Simulation summary

Within TM, ScFeO3 [Amm2] (remark: not the ground state) is found to have a calculated E_g of 0.00 eV. Hf2ZrTa3Ti6 [Cmmm] (cell parameters taken from Hf2ZrTa3Mn6) was studied in r2SCAN, where its calculated E_g equals 0.00 eV.